First-principles data

AlMn2Ge (No. 107), uniaxial strain ∥ [110]: +2%, transverse dimensions constant | SevenNet-l3i5 (machine-learned potential) | frequency of the lowest Γ-point optical mode (negative values denote imaginary frequencies) 71.25 1/cm
SnAs2Se4 (No. 166) | r²SCAN (remark: doubtful: it includes the strain energy of another functional's geometry) | E_form -0.15 eV atom⁻¹
YBS3 (No. 12), (001) plane strained biaxially by +0.75% | HSE | calculated band gap 2.35 eV
NiTaB (No. 63) | r2SCAN+rVV10 | E_form -0.65 eV atom⁻¹